First-principles data

AsN2V4Zn (space group P-6m2, hexagonal)
functional: r2SCAN
calculated band-gap energy: 0.00 eV

AuPt3Sb4Sr2 (space group P-4m2, tetragonal)
functional: r2SCAN
Pt 5d orbital occupancy per atom: 9.2
band center ε_5d − E_F of occupied Pt states: -3.51 eV
Au 5d orbital occupancy per atom: 9.7
band center ε_5d − E_F of occupied Au states: -5.00 eV
Sb 5s orbital occupancy per atom: 1.7
band center ε_5s − E_F of occupied Sb states: -9.82 eV

GeO2 (space group C2/c, monoclinic)
functional: r²SCAN + SOC
E_g (r2SCAN+SOC): 4.34 eV
experimental value: GeO2 (amorphous): optical gap = 5.6 eV (absorption edge, fused glass)

Rb2Tl3InCl6 (space group C2/m)
functional: HSE06
calculated band-gap energy: 3.19 eV